Relaxed structures from a DFT study of interstitial Co in In3AlAs4 (P-43m)

They can include metastable forms and reference structures, such as a clean host or a free molecule. Learned potentials proposed many of the starting structures, and made any amorphous part.

A periodic cell (Al6As24CoIn18, charge +1, atomic moments summing to 1.9 μB), relaxed in r2SCAN+rVV10:
49
Lattice="-5.9727 -5.9727 5.9727 -5.9727 5.9727 5.9727 -5.9727 0 -11.9455" pbc="T T T"
As -7.401 1.402 -7.42
As -10.518 4.541 -7.397
In -8.956 -2.922 -5.976
Al -5.974 0.002 -5.964
In -8.952 2.918 -5.972
As -10.521 -4.54 -4.552
As -13.351 -1.453 -4.561
As -7.384 -1.43 -4.529
As -10.515 1.405 -4.53
As -4.551 1.443 -4.549
In -8.938 -0.002 -2.981
In -3.007 0.004 -2.989
In -11.932 3 -3.026
In -11.957 -2.97 -2.944
As -10.491 -1.429 -1.429
As -4.548 -1.429 -1.432
As -13.367 1.42 -1.421
As -7.403 1.436 -1.424
As -10.534 4.523 -1.415
In -8.95 -2.988 0.008
Co -14.94 0 0.002
Al -11.905 0 0.004
Al -5.971 0 -0.003
Al -0.032 0.005 -0.004
In -8.956 2.981 0.008
As -13.363 -1.438 1.419
As -7.392 -1.432 1.425
As -1.445 -1.431 1.425
As -10.501 1.428 1.441
As -4.537 1.436 1.419
As -7.414 4.569 1.42
In -6.006 2.978 2.938
In -11.904 -2.993 3.035
In -5.979 -2.995 2.979
In -14.935 -0.014 3.038
In -8.93 0.003 2.98
In -3.003 -0.005 2.972
In -11.933 2.978 2.988
As -7.41 -4.546 4.527
As -10.495 -1.401 4.549
As -4.555 -1.429 4.524
As -13.372 1.438 4.541
As -7.389 1.44 4.545
In -8.957 -2.993 5.959
Al -11.942 0.008 5.971
Al -5.967 0 5.962
In -8.962 2.988 5.956
As -10.512 1.442 7.397
In -8.951 -0.015 8.895

A periodic cell (Al12As48CoIn36, charge +2, atomic moments summing to 2.6 μB), relaxed in r2SCAN+rVV10:
97
Lattice="5.9727 11.9455 5.9727 5.9727 5.9727 -11.9455 -5.9727 11.9455 -5.9727" pbc="T T T"
In 2.982 17.915 -14.806
As 4.51 13.362 -13.363
As 1.399 16.455 -13.35
As 4.566 19.364 -13.348
As 4.555 25.334 -13.349
Al 5.976 11.957 -11.94
In 2.978 14.924 -11.914
Al 0.001 17.915 -11.93
Al 5.971 17.907 -11.926
In 2.988 20.9 -11.918
As 4.55 10.504 -10.539
As 1.419 13.344 -10.498
As 7.401 13.38 -10.515
As -1.463 16.497 -10.52
As 4.54 16.483 -10.508
As 1.425 19.337 -10.509
As 7.398 19.342 -10.517
As 4.546 22.46 -10.509
As 7.375 25.291 -10.493
In 0.009 8.951 -8.96
In 3.009 11.936 -8.95
In 5.972 14.932 -8.954
In 0.025 14.977 -8.998
In 2.978 17.907 -8.956
In 8.938 17.916 -8.955
In 0.006 20.902 -8.957
In 5.965 20.891 -8.959
In 2.983 23.886 -8.963
In 8.954 23.862 -8.958
In 5.951 26.868 -8.961
In 5.948 9.009 -8.91
As 4.553 7.377 -7.413
As 1.445 10.498 -7.411
As 7.435 10.525 -7.391
As -1.453 13.343 -7.372
As 4.556 13.366 -7.401
As 1.422 16.476 -7.378
As 7.394 16.488 -7.398
As 4.539 19.332 -7.405
As 10.5 19.35 -7.409
As 1.43 22.461 -7.404
As 7.393 22.451 -7.401
As 4.539 25.31 -7.402
In 3.012 8.96 -5.977
Co -2.995 11.947 -5.974
Al 0.076 11.936 -5.969
Al 5.976 11.94 -5.969
In 3.005 14.92 -5.973
In 8.937 14.932 -5.971
In -2.986 15.053 -5.969
Al -0.001 17.929 -5.974
Al 5.966 17.911 -5.974
Al 11.87 17.911 -5.974
In 2.986 20.898 -5.998
In 8.942 20.895 -5.974
Al 5.972 23.886 -5.986
As 1.42 7.414 -4.568
As -1.456 10.536 -4.566
As -4.523 13.346 -4.567
As 1.454 19.339 -4.55
As 4.565 22.433 -4.567
As 4.556 10.511 -4.544
As 1.443 13.377 -4.536
As 7.4 13.365 -4.543
As -1.402 16.511 -4.515
As 4.55 16.48 -4.548
As 10.499 16.477 -4.537
As 7.393 19.34 -4.548
In 2.985 23.89 -3.11
In 2.979 6.002 -2.984
In 3.004 11.942 -2.992
In 0.016 14.925 -2.981
In 5.97 14.921 -2.99
In 2.986 17.889 -2.993
In 8.942 17.916 -2.993
In -0.034 20.858 -3.037
In 0.028 8.914 -2.934
As 1.401 4.563 -1.454
As 4.565 19.315 -1.453
As 4.545 7.408 -1.426
As 1.428 10.532 -1.432
As 4.545 13.37 -1.428
As 1.432 16.482 -1.424
As 7.396 16.485 -1.435
As 1.453 22.481 -1.407
In 2.987 8.959 0.002
Al 5.971 11.936 -0.016
In 2.984 14.917 -0.002
In 8.956 14.93 -0.024
Al -0.003 17.894 -0.001
Al 5.973 17.895 0.002
In 2.987 20.776 0
As 4.543 10.536 1.435
As 7.375 13.395 1.404
As 4.538 16.48 1.423
In 2.994 6.002 2.991
In 5.954 14.926 2.983

A periodic cell (Al6As24CoIn18, charge +1, atomic moments summing to 1.9 μB), relaxed in r2SCAN+rVV10 with forces of up to 0.27 eV/Å left:
49
Lattice="-5.9727 -5.9727 5.9727 -5.9727 5.9727 5.9727 -5.9727 0 -11.9455" pbc="T T T"
As -7.356 -1.383 -10.503
In -8.933 0.019 -8.949
As -10.498 -1.382 -7.387
As -7.387 1.462 -7.399
In -8.926 -2.943 -5.99
Al -11.934 0.04 -5.97
Al -5.966 0.032 -5.966
In -8.967 3.003 -5.981
As -10.528 -4.463 -4.58
As -4.516 1.445 -4.553
As -7.379 -1.408 -4.534
As -10.503 1.457 -4.536
In -5.958 -2.972 -2.981
In -11.96 -2.941 -2.992
In -14.877 0.009 -2.955
In -8.956 0.015 -2.998
In -2.977 0.011 -3
In -11.915 3.014 -2.985
In -5.962 2.964 -3.028
As -10.5 -1.414 -1.436
As -4.525 -1.416 -1.43
As -7.386 1.44 -1.427
As -13.334 1.46 -1.417
As -10.478 4.582 -1.421
In -8.947 -2.978 -0.01
Al -11.915 0.021 -0.001
Al -5.947 0.011 0.011
In -8.982 2.952 0.018
As -13.373 -1.399 1.434
As -7.397 -1.417 1.423
As -4.521 1.429 1.435
As -7.355 4.596 1.38
As -10.511 1.435 1.456
In -14.989 0.065 2.909
In -5.978 -2.923 3.025
In -8.945 0.012 2.99
In -5.946 2.999 2.954
As -7.406 -4.52 4.527
As -7.387 1.458 4.527
As -10.555 -1.378 4.57
As -13.341 1.407 4.56
Co -13.206 -1.178 4.74
Al -5.962 -5.937 5.958
In -8.977 -2.982 5.971
In -8.89 3.049 5.961
Al -11.781 0.174 6.105
As -7.409 -1.403 7.376
As -10.4 1.561 7.5
As -10.511 -1.402 10.502

A periodic cell (Al6As24CoIn18, charge +1, atomic moments summing to 1.9 μB), relaxed in r2SCAN+rVV10 with forces of up to 0.14 eV/Å left:
49
Lattice="-5.9727 -5.9727 5.9727 -5.9727 5.9727 5.9727 -5.9727 0 -11.9455" pbc="T T T"
As -7.407 1.435 -7.409
In -8.992 -2.858 -5.953
Al -5.981 0.02 -5.964
In -8.96 2.944 -5.938
As -10.551 -4.539 -4.478
As -7.409 -1.388 -4.514
As -10.542 1.429 -4.507
As -4.564 1.449 -4.535
In -5.994 -2.98 -2.986
In -3.027 0.019 -2.974
In -11.973 3.048 -3.026
In -12.008 -2.896 -2.948
In -8.969 0.022 -2.947
As -10.514 -1.418 -1.403
As -4.582 -1.41 -1.434
As -13.357 1.437 -1.411
As -7.41 1.454 -1.416
As -10.553 4.527 -1.401
Co -15.348 0.453 -0.422
In -8.968 -2.984 0.022
Al -11.937 -0.002 0.038
Al -5.997 0.014 0.007
Al -0.053 0.025 0.003
In -8.979 2.978 0.014
As -13.401 -1.42 1.445
As -7.425 -1.408 1.435
As -1.492 -1.401 1.426
As -4.563 1.454 1.429
As -7.45 4.596 1.413
As -10.524 1.438 1.458
In -6.051 3.005 2.917
In -11.949 -2.971 3.003
In -6.012 -2.968 2.993
In -8.959 0.017 3.004
In -3.017 0.037 2.99
In -14.945 -0.019 3.053
As -7.428 -4.528 4.542
As -10.528 -1.402 4.547
As -4.587 -1.391 4.53
As -13.394 1.45 4.548
As -7.415 1.475 4.547
As -4.575 4.509 4.566
In -8.994 -2.979 5.959
Al -11.966 0.021 5.961
Al -5.987 0.047 5.967
In -8.997 3.013 5.954
As -7.418 -1.415 7.361
As -10.561 1.471 7.389
In -8.998 0.013 8.859

A periodic cell (Al6As24CoIn18, charge +2, net moment 3 μB), relaxed in HSE06:
49
Lattice="-5.9727 -5.9727 5.9727 -5.9727 5.9727 5.9727 -5.9727 0 -11.9455" pbc="T T T"
As -7.382 1.394 -7.443
In -8.953 -2.876 -5.977
Al -5.971 0.006 -5.96
In -8.953 2.866 -5.976
As -10.506 -4.561 -4.552
As -4.543 1.448 -4.558
As -7.376 -1.422 -4.52
As -10.528 1.396 -4.508
In -8.93 -0.002 -2.974
In -3.014 0.002 -2.987
In -11.919 3.038 -3.039
In -11.967 -2.932 -2.94
In -5.924 2.949 -2.937
As -16.476 -1.414 -1.411
As -10.468 -1.436 -1.428
As -4.549 -1.427 -1.436
As -13.378 1.409 -1.422
As -7.408 1.436 -1.423
As -10.534 4.502 -1.386
In -8.932 -2.988 0.014
Co -14.933 -0.004 -0.001
Al -11.858 0.006 0.002
Al -5.971 -0.002 -0.003
Al -0.08 0.005 -0.002
In -8.931 2.978 0.028
As -13.384 -1.414 1.407
As -7.391 -1.429 1.429
As -1.473 -1.438 1.425
As -10.484 1.435 1.448
As -4.531 1.435 1.416
As -7.404 4.57 1.444
In -6.014 2.946 2.93
In -5.985 -2.993 2.979
In -8.925 0 2.981
In -3.012 -0.002 2.97
In -11.926 2.979 2.987
In -14.938 -0.013 3.107
As -7.424 -4.539 4.52
As -10.508 -1.402 4.527
As -4.565 -1.422 4.518
As -13.354 1.445 4.551
As -7.395 1.447 4.552
In -8.979 -2.996 5.938
In -8.98 2.986 5.949
Al -11.943 -0.004 5.972
Al -5.97 0.006 5.959
As -7.382 -1.468 7.357
As -10.529 1.447 7.388
In -8.952 -0.013 8.836

A periodic cell (Al6As24CoIn18, charge +1, net moment 2 μB), relaxed in HSE06 with forces of up to 0.17 eV/Å left:
49
Lattice="-5.9727 -5.9727 5.9727 -5.9727 5.9727 5.9727 -5.9727 0 -11.9455" pbc="T T T"
As -7.377 1.436 -7.437
In -8.936 -2.856 -5.996
Al -5.957 0.047 -5.968
In -8.954 2.951 -6.002
As -13.34 -1.438 -4.567
As -10.542 -4.523 -4.549
As -7.362 -1.392 -4.533
As -10.504 1.437 -4.535
As -4.525 1.47 -4.544
In -8.928 0.031 -2.991
In -2.981 0.013 -3
In -11.879 3.08 -3.035
In -11.926 -2.917 -2.943
As -13.331 1.448 -1.503
As -16.46 -1.418 -1.445
As -10.455 -1.404 -1.425
As -4.525 -1.414 -1.442
As -7.385 1.449 -1.431
As -10.498 4.552 -1.39
In -8.923 -2.965 0.015
Al -11.886 0.023 -0.005
Al -5.949 0.012 -0.007
In -8.923 2.989 0.014
Co -14.522 0.44 0.41
As -13.333 -1.474 1.419
As -7.37 -1.414 1.431
As -1.434 -1.415 1.404
As -10.485 1.446 1.436
As -4.53 1.455 1.416
As -7.39 4.565 1.429
In -5.956 -2.98 2.98
In -8.92 0.016 2.976
In -2.975 0.026 2.951
In -11.915 3.001 2.978
In -5.963 3.001 2.97
In -11.863 -2.98 3.06
In -14.901 0.008 3.088
As -7.395 -4.529 4.516
As -4.539 -1.389 4.507
As -7.383 1.453 4.531
As -10.466 -1.384 4.559
As -13.333 1.466 4.557
Al -5.982 -5.967 5.939
In -8.95 2.992 5.949
In -8.936 -2.989 5.961
Al -11.924 0.018 5.984
Al -5.963 0.024 5.962
As -10.496 1.454 7.396
In -8.945 -0.009 8.898

A periodic cell (Al6As24CoIn18, net moment 1 μB), relaxed in HSE06 with forces of up to 0.25 eV/Å left:
49
Lattice="-5.9727 -5.9727 5.9727 -5.9727 5.9727 5.9727 -5.9727 0 -11.9455" pbc="T T T"
As -7.385 1.442 -7.424
Al -11.945 -5.957 -5.968
In -8.979 -2.889 -6.038
Al -11.953 0.012 -5.963
Al -5.977 0.024 -5.956
In -8.949 2.96 -5.968
As -13.366 -1.45 -4.55
As -10.535 -4.553 -4.523
As -7.407 -1.413 -4.54
As -10.527 1.443 -4.526
As -4.542 1.448 -4.524
In -11.907 -2.956 -2.972
In -5.982 -2.989 -2.993
In -8.965 0.007 -2.985
In -2.99 -0.009 -2.989
In -11.933 3.055 -3.001
As -13.308 1.405 -1.512
As -16.448 -1.41 -1.412
As -10.48 -1.436 -1.413
As -4.549 -1.434 -1.436
As -7.403 1.423 -1.425
As -10.515 4.52 -1.375
In -8.943 -2.999 0.009
Al -11.935 -0.012 -0.011
Al -5.97 -0.001 0.011
In -8.943 2.96 0.028
Co -14.271 0.717 0.609
As -13.346 -1.491 1.441
As -7.399 -1.434 1.439
As -1.448 -1.422 1.404
As -10.512 1.424 1.444
As -4.538 1.444 1.436
As -7.397 4.534 1.447
In -11.911 -2.987 3.049
In -5.975 -2.999 2.977
In -8.948 0.004 2.985
In -2.969 0.017 2.97
In -5.946 3.006 3.007
In -14.956 -0.048 3.058
As -7.405 -4.547 4.526
As -4.566 -1.397 4.5
As -13.372 1.424 4.546
As -7.396 1.441 4.536
As -10.486 -1.414 4.563
In -8.944 -2.999 5.968
Al -11.948 0.001 5.982
In -8.969 2.979 5.959
As -10.511 1.43 7.4
In -8.942 0 8.93

A periodic cell (Al6As24CoIn18, charge +3, net moment 4 μB), relaxed in HSE06:
49
Lattice="-5.9727 -5.9727 5.9727 -5.9727 5.9727 5.9727 -5.9727 0 -11.9455" pbc="T T T"
As -7.387 1.4 -7.441
In -8.955 -2.89 -5.979
Al -5.971 0.005 -5.969
In -8.957 2.869 -5.977
As -10.517 -4.559 -4.552
As -4.536 1.443 -4.563
As -7.377 -1.418 -4.523
As -10.524 1.399 -4.511
In -8.925 0.004 -2.968
In -3.011 -0.013 -2.993
In -11.908 3.036 -3.041
In -11.974 -2.934 -2.936
In -5.907 2.941 -2.936
As -16.49 -1.417 -1.418
As -10.463 -1.441 -1.434
As -4.557 -1.417 -1.432
As -13.368 1.411 -1.422
As -7.402 1.443 -1.423
As -10.532 4.515 -1.398
In -8.93 -2.988 0.016
Co -14.935 0.006 -0.001
Al -11.851 -0.003 -0.008
Al -5.972 0.011 0
Al -0.089 -0.004 0.007
In -8.941 2.981 0.012
As -13.369 -1.419 1.413
As -7.384 -1.419 1.431
As -1.478 -1.445 1.432
As -10.485 1.437 1.446
As -4.535 1.443 1.418
As -7.405 4.572 1.436
In -6.032 2.939 2.93
In -5.986 -3.001 2.98
In -8.931 -0.014 2.986
In -3.014 0.005 2.965
In -11.925 2.968 2.985
In -14.92 -0.012 3.101
As -7.424 -4.537 4.523
As -10.508 -1.4 4.535
As -4.563 -1.418 4.518
As -13.351 1.446 4.556
As -7.402 1.441 4.558
In -8.971 -2.993 5.951
Al -11.942 -0.001 5.972
Al -5.969 0.002 5.966
In -8.982 2.981 5.95
As -7.384 -1.459 7.366
As -10.533 1.446 7.387
In -8.962 -0.009 8.839

A periodic cell (Al6As24CoIn18, charge -1), relaxed in HSE06 with forces of up to 0.13 eV/Å left:
49
Lattice="-5.9727 -5.9727 5.9727 -5.9727 5.9727 5.9727 -5.9727 0 -11.9455" pbc="T T T"
As -10.477 -1.443 -7.38
As -7.386 1.433 -7.442
Al -11.933 -0.019 -5.956
Al -5.957 0.043 -5.979
In -8.979 2.935 -5.991
In -8.882 -2.94 -5.928
As -10.51 -4.61 -4.607
As -13.35 -1.481 -4.553
As -7.374 -1.348 -4.513
As -10.546 1.436 -4.512
As -4.564 1.487 -4.525
In -11.851 -3.013 -3.014
In -14.899 -0.028 -3.009
In -8.978 0.024 -2.955
In -3.031 0.005 -3.002
In -11.968 3.037 -2.955
As -4.565 -1.45 -1.451
As -13.357 1.381 -1.468
As -10.527 -1.407 -1.401
As -7.397 1.447 -1.415
As -10.487 4.576 -1.429
In -8.962 -2.947 0.029
Al -5.967 -0.006 -0.002
In -8.952 3.003 0.006
Al -11.966 0.049 0.052
Co -14.312 0.589 0.559
As -13.398 -1.467 1.37
As -4.543 1.425 1.425
As -7.41 4.559 1.437
As -7.376 -1.425 1.464
As -10.467 1.435 1.45
In -11.984 2.951 2.948
In -5.945 -2.994 3.01
In -11.978 -2.919 3.014
In -14.863 0.042 3.025
In -8.924 0.016 3.01
In -2.98 -0.01 2.978
In -5.975 2.99 2.977
As -7.42 -4.557 4.507
As -10.503 -1.405 4.561
As -7.38 1.433 4.562
As -13.356 1.464 4.615
Al -5.984 5.956 5.937
In -8.95 -3.006 5.962
Al -11.932 0.02 6.005
In -8.973 2.983 5.96
As -10.495 1.428 7.42
As -7.419 4.538 7.374
As -10.502 -1.444 10.494

A periodic cell (Al6As24CoIn18, charge -1), relaxed in HSE06 with forces of up to 0.13 eV/Å left:
49
Lattice="-5.9727 -5.9727 5.9727 -5.9727 5.9727 5.9727 -5.9727 0 -11.9455" pbc="T T T"
As -7.388 1.43 -7.452
As -10.494 -1.429 -7.392
Al -5.952 0.068 -5.979
In -8.96 2.904 -5.973
In -8.888 -2.907 -5.938
As -10.549 -4.574 -4.584
As -7.378 -1.32 -4.526
As -10.554 1.429 -4.518
As -4.533 1.472 -4.534
In -11.885 -2.985 -2.99
In -8.971 0.046 -2.956
In -3.026 -0.022 -2.988
In -11.946 3.044 -2.987
In -5.964 2.991 -2.942
As -4.602 -1.472 -1.478
As -13.35 1.4 -1.513
As -16.454 -1.431 -1.415
As -10.509 -1.411 -1.409
As -7.396 1.442 -1.398
As -10.499 4.557 -1.411
In -8.95 -2.95 0.027
Al -11.958 0.039 0.039
Al -5.95 -0.009 0.002
Al -0.034 -0.006 -0.027
In -8.945 2.994 0.025
Co -14.261 0.646 0.623
As -13.371 -1.517 1.41
As -10.475 1.422 1.441
As -4.534 1.436 1.427
As -7.367 -1.42 1.458
As -7.394 4.552 1.451
In -12.039 2.91 2.906
In -5.95 -2.985 3.004
In -8.921 0.008 3.002
In -2.983 -0.015 2.966
In -5.954 3.004 2.995
In -14.89 0.029 3.055
As -7.424 -4.557 4.503
As -10.499 -1.407 4.558
As -13.365 1.444 4.623
As -7.385 1.447 4.554
In -8.989 2.998 5.943
In -8.948 -2.996 5.956
Al -11.928 0.003 6.013
Al -5.975 -0.007 5.974
As -7.381 -1.467 7.382
As -10.502 1.435 7.41
As -7.428 4.535 7.364
In -8.944 -0.03 8.91

A periodic cell (Al6As24CoIn18, charge -3), relaxed in HSE06 with forces of up to 0.11 eV/Å left:
49
Lattice="-5.9727 -5.9727 5.9727 -5.9727 5.9727 5.9727 -5.9727 0 -11.9455" pbc="T T T"
As -7.374 1.469 -7.519
As -10.495 -1.433 -7.383
As -10.49 4.511 -7.398
Al -11.948 -0.006 -5.95
Al -5.937 0.161 -5.994
In -8.97 2.872 -5.972
In -8.832 -2.815 -5.879
As -10.469 -4.683 -4.683
As -13.332 -1.504 -4.576
As -7.313 -1.152 -4.497
As -10.583 1.429 -4.486
In -11.766 -3.053 -3.09
In -14.866 -0.064 -3.002
In -3.146 -0.064 -2.923
In -8.961 0.088 -2.909
In -12.02 2.99 -2.915
As -4.797 -1.606 -1.618
As -10.522 -1.406 -1.407
As -13.394 1.342 -1.427
As -7.339 1.494 -1.407
As -10.524 4.572 -1.403
Al -5.876 -0.032 -0.057
In -8.906 -2.893 0.048
In -8.89 3.044 0.01
Al -11.914 0.115 0.127
Co -14.073 0.895 0.859
As -13.484 -1.423 1.336
As -10.481 -4.437 1.443
As -4.535 1.442 1.424
As -7.297 -1.396 1.482
As -10.284 1.423 1.463
As -7.407 4.581 1.512
In -12.618 2.332 2.311
In -12.002 -2.877 2.933
In -5.929 -3.035 3.006
In -2.979 -0.016 2.96
In -5.967 2.984 3.003
In -8.845 -0.004 3.066
In -14.857 0.081 3.142
As -7.441 -4.598 4.487
As -10.512 -1.402 4.562
As -7.385 1.481 4.621
As -13.291 1.464 4.76
In -8.943 -3.01 5.931
In -9.095 3.079 5.885
Al -6.025 5.922 5.95
Al -11.902 0.001 6.092
As -10.434 1.418 7.434
As -7.453 4.485 7.372

A periodic cell (Al6As24CoIn18, charge -2, net moment 1 μB), relaxed in HSE06 with forces of up to 0.13 eV/Å left:
49
Lattice="-5.9727 -5.9727 5.9727 -5.9727 5.9727 5.9727 -5.9727 0 -11.9455" pbc="T T T"
As -7.377 1.477 -7.475
As -10.5 4.533 -7.393
Al -11.941 0.023 -5.952
Al -5.947 0.133 -5.973
In -8.957 2.934 -5.968
In -8.883 -2.821 -5.944
As -10.498 -4.607 -4.596
As -13.34 -1.458 -4.561
As -7.342 -1.219 -4.519
As -10.54 1.449 -4.497
In -11.833 -2.989 -3.034
In -14.887 -0.035 -2.989
In -11.977 3.04 -2.972
In -3.127 -0.072 -2.891
In -8.943 0.072 -2.926
As -4.799 -1.61 -1.618
As -13.334 1.385 -1.472
As -10.492 -1.417 -1.412
As -7.347 1.469 -1.391
As -10.535 4.549 -1.378
Al -5.866 -0.041 -0.051
In -8.899 -2.928 0.039
Al -0.028 -0.008 -0.007
In -8.893 3.027 0.028
Al -11.889 0.069 0.08
Co -14.144 0.807 0.749
As -10.463 -4.473 1.448
As -13.393 -1.462 1.405
As -1.475 -1.441 1.397
As -10.309 1.4 1.447
As -4.532 1.449 1.431
As -7.317 -1.399 1.465
As -7.41 4.583 1.515
In -12.643 2.288 2.278
In -5.951 -3.026 2.988
In -11.931 -2.947 2.998
In -2.979 0.009 2.975
In -5.977 2.984 3
In -14.882 0.022 3.139
In -8.855 -0.004 3.057
As -7.429 -4.575 4.508
As -4.555 -1.411 4.534
As -10.495 -1.399 4.575
As -7.396 1.489 4.618
As -13.306 1.433 4.716
In -9.086 3.1 5.885
In -8.937 -2.997 5.958
Al -11.908 -0.001 6.083
As -10.438 1.436 7.428

A periodic cell (Al6As24CoIn18, charge +2, net moment 3 μB), relaxed in DD-RSH-CAM:
49
Lattice="-5.9727 -5.9727 5.9727 -5.9727 5.9727 5.9727 -5.9727 0 -11.9455" pbc="T T T"
As -7.38 1.387 -7.441
In -8.953 -2.867 -5.977
Al -5.969 0.006 -5.959
In -8.954 2.858 -5.976
As -4.542 1.443 -4.559
As -10.524 -4.546 -4.537
As -7.37 -1.417 -4.52
As -10.53 1.389 -4.511
In -8.929 -0.001 -2.972
In -3.013 0.001 -2.986
In -11.912 3.045 -3.046
In -11.975 -2.925 -2.933
In -5.915 2.942 -2.929
As -10.471 -1.431 -1.423
As -4.552 -1.424 -1.432
As -13.36 1.424 -1.438
As -7.405 1.432 -1.418
As -10.535 4.505 -1.381
In -8.933 -2.988 0.016
Co -14.933 -0.004 -0.001
Al -11.86 0.006 0.003
Al -5.971 -0.003 -0.003
Al -0.079 0.006 -0.003
In -8.931 2.976 0.028
As -13.364 -1.431 1.424
As -7.388 -1.426 1.426
As -1.471 -1.433 1.42
As -10.488 1.432 1.446
As -4.535 1.431 1.411
As -7.404 4.574 1.438
In -6.023 2.94 2.923
In -5.987 -2.993 2.978
In -8.925 -0.001 2.981
In -3.013 -0.002 2.968
In -11.924 2.979 2.988
In -14.936 -0.013 3.115
As -7.421 -4.541 4.523
As -10.508 -1.398 4.532
As -4.571 -1.417 4.518
As -4.55 4.542 4.545
As -13.35 1.446 4.557
As -7.395 1.442 4.554
In -8.98 -2.997 5.939
In -8.979 2.986 5.947
Al -11.943 -0.005 5.972
Al -5.972 0.007 5.958
As -7.38 -1.466 7.352
As -10.534 1.448 7.383
In -8.954 -0.013 8.828

A periodic cell (Al6As24CoIn18, net moment 1 μB), relaxed in DD-RSH-CAM with forces of up to 0.11 eV/Å left:
49
Lattice="-5.9727 -5.9727 5.9727 -5.9727 5.9727 5.9727 -5.9727 0 -11.9455" pbc="T T T"
As -7.384 1.409 -7.432
In -8.977 -2.816 -6.048
Al -5.976 0.035 -5.954
In -8.927 2.927 -5.963
As -10.542 -4.518 -4.556
As -13.351 -1.434 -4.549
As -7.397 -1.401 -4.531
As -10.513 1.413 -4.545
As -4.507 1.417 -4.543
In -11.892 3.053 -3.052
In -8.951 0.03 -2.966
In -2.985 -0.031 -2.975
In -11.93 -2.946 -2.945
In -5.881 2.901 -2.897
As -4.588 -1.441 -1.459
As -13.365 1.49 -1.525
As -16.437 -1.411 -1.387
As -10.504 -1.404 -1.407
As -7.397 1.419 -1.387
As -10.532 4.52 -1.37
In -8.956 -2.974 0.017
Al -11.936 0.014 0.028
Al -5.95 -0.006 0.015
In -8.937 2.971 0.04
Co -14.383 0.539 0.544
As -7.392 -1.419 1.429
As -1.432 -1.415 1.384
As -10.504 1.413 1.441
As -4.534 1.446 1.422
As -7.378 4.544 1.446
As -13.323 -1.563 1.496
In -2.975 0.003 2.943
In -5.986 -2.989 2.969
In -8.93 0.003 2.996
In -11.986 2.93 2.954
In -5.931 3.013 3.003
In -14.908 -0.041 3.124
As -7.41 -4.538 4.524
As -4.602 -1.36 4.484
As -7.398 1.464 4.54
As -10.491 -1.409 4.564
As -13.36 1.437 4.602
Al -5.993 -5.957 5.943
In -8.978 3.017 5.938
In -8.942 -2.98 5.974
Al -11.925 -0.002 6.006
Al -6.002 0.026 5.968
As -10.503 1.451 7.392
In -8.964 -0.008 8.915

A periodic cell (Al6As24CoIn18, charge +3, net moment 2 μB), relaxed in DD-RSH-CAM:
49
Lattice="-5.9727 -5.9727 5.9727 -5.9727 5.9727 5.9727 -5.9727 0 -11.9455" pbc="T T T"
As -7.382 1.39 -7.44
In -8.956 -2.871 -5.977
Al -5.97 0.005 -5.965
In -8.957 2.856 -5.977
As -4.545 1.444 -4.561
As -10.529 -4.541 -4.532
As -7.369 -1.404 -4.519
As -10.531 1.389 -4.511
In -11.915 3.032 -3.052
In -8.925 0.002 -2.969
In -3.009 -0.007 -2.994
In -11.969 -2.939 -2.925
In -5.916 2.943 -2.936
As -10.468 -1.429 -1.417
As -4.557 -1.411 -1.431
As -13.356 1.43 -1.443
As -7.404 1.44 -1.413
As -10.544 4.509 -1.392
In -8.921 -2.997 0.028
Co -14.933 0.006 -0.001
Al -11.862 0 0.006
Al -5.969 0.009 -0.001
Al -0.079 0.001 -0.008
In -8.937 2.976 0.024
As -13.362 -1.439 1.431
As -7.383 -1.411 1.428
As -1.473 -1.431 1.414
As -10.488 1.435 1.444
As -4.534 1.441 1.409
As -7.407 4.574 1.427
In -6.022 2.94 2.929
In -5.978 -3.005 2.989
In -8.934 -0.008 2.986
In -3.014 0.002 2.964
In -11.932 2.968 2.977
In -14.926 -0.017 3.113
As -7.423 -4.54 4.522
As -10.506 -1.399 4.545
As -4.571 -1.402 4.515
As -4.552 4.535 4.537
As -13.346 1.448 4.562
As -7.395 1.443 4.556
In -8.975 -3 5.94
In -8.991 2.975 5.938
Al -11.942 -0.004 5.973
Al -5.973 0.003 5.962
As -7.371 -1.466 7.362
As -10.536 1.448 7.38
In -8.958 -0.018 8.829

A periodic cell (Al6As24CoIn18, charge -1), relaxed in DD-RSH-CAM with forces of up to 0.24 eV/Å left:
49
Lattice="-5.9727 -5.9727 5.9727 -5.9727 5.9727 5.9727 -5.9727 0 -11.9455" pbc="T T T"
As -7.392 1.42 -7.434
In -8.925 -2.912 -6.002
Al -11.941 0.015 -5.97
Al -5.96 0.045 -5.978
In -8.974 2.931 -6.01
As -10.568 -4.528 -4.558
As -13.341 -1.431 -4.541
As -7.38 -1.386 -4.541
As -10.511 1.421 -4.531
As -4.512 1.422 -4.545
In -8.948 0.023 -2.962
In -2.998 -0.038 -2.983
In -11.918 3.034 -3.032
In -11.912 -2.957 -2.941
As -4.6 -1.443 -1.468
As -13.326 1.408 -1.503
As -16.469 -1.403 -1.423
As -10.499 -1.401 -1.389
As -7.383 1.441 -1.411
As -10.53 4.533 -1.401
In -8.955 -2.972 0.026
Al -5.948 0.001 0.001
Al -0.022 0.008 -0.025
In -8.945 2.989 0.014
Al -11.954 0.02 0.057
Co -14.362 0.498 0.574
As -7.393 -1.397 1.431
As -10.497 1.427 1.436
As -4.527 1.431 1.42
As -7.387 4.543 1.432
As -13.356 -1.575 1.456
In -11.861 -3.021 3.04
In -5.989 -2.946 2.995
In -8.926 0.024 2.993
In -2.974 -0.012 2.959
In -12.005 2.92 2.952
In -5.954 2.996 2.989
In -14.917 0.013 3.105
As -7.416 -4.537 4.52
As -4.548 -1.4 4.533
As -10.487 -1.393 4.57
As -13.362 1.437 4.627
As -7.387 1.447 4.564
In -8.977 3.027 5.931
In -8.937 -2.976 5.978
Al -11.926 0.01 6.015
As -10.515 1.487 7.406
As -7.41 4.546 7.359
In -8.961 0.006 8.903
